DFT results

We ran optB88-vdW//rev-vdW-DF2 on the reaction MoCpCl2* → MoCl2* + (Cp)* on Mo(110) (remark: this method puts whole depositions too far uphill) and found that its reaction energy with each species adsorbed separately is -0.47 eV.